{"formula": "Hf4SbAsP2", "sg": "P-6m2", "case": "(11-20) surface, 5.6 Å film", "xc": "rev-vdW-DF2", "density of states within about 0.2 eV of the Fermi level [states/eV per atom]": 0.394}
{"formula": "Ti3Mo3Ge2Si", "sg": "P-62m", "case": "(10-10) surface, 12.0 Å film", "xc": "r2SCAN+SOC", "calculated band gap [eV]": 0.0}